{"formula": "Cu3Ca2Si", "sg": "#166", "xc": "r²SCAN", "distance between the nearest copper and silicon atoms [Å]": 2.59, "distance between the nearest calcium and copper atoms [Å]": 3.02}
{"formula": "PbBa3I2", "sg": "#15", "xc": "r2SCAN+rVV10", "distance between the nearest barium and lead atoms [Å]": 3.42, "distance between the nearest barium and iodine atoms [Å]": 3.57}
{"formula": "Pu3ScLi4Se8", "sg": "#166", "xc": "r²SCAN", "distance between the nearest scandium and selenium atoms [Å]": 2.77, "distance between the nearest lithium and selenium atoms [Å]": 2.83, "distance between the nearest plutonium and selenium atoms [Å]": 2.90}
{"formula": "VTiMg14O16", "sg": "#123", "xc": "r2SCAN+U", "distance between the nearest magnesium and oxygen atoms [Å]": 2.05, "distance between the nearest titanium and oxygen atoms [Å]": 2.12, "distance between the nearest vanadium and oxygen atoms [Å]": 2.12}